{"formula": "Ba4SrGe3", "sg": "I4/mcm", "xc": "PBEsol", "cell volume per atom [Å³ per atom]": 35.4}
{"formula": "monoclinic HfNb4C3NH", "sg": "Cm, No. 8", "xc": "r2SCAN", "net magnetization [μB/atom]": 0.00}